{"formula": "Ga2MgSe2Br2", "sg": "R-3m, #166", "xc": "r2SCAN+rVV10", "density [g/cm³]": 4.49, "energy above competing phases [meV/atom]": 5, "cohesive energy [eV/atom]": 3.44}
{"formula": "YB2C2", "sg": "I4/mcm, #140", "xc": "r²SCAN", "density [g/cm³]": 4.37, "cohesive energy [eV/atom]": 6.87, "states at Fermi level [per eV per atom]": 0.152}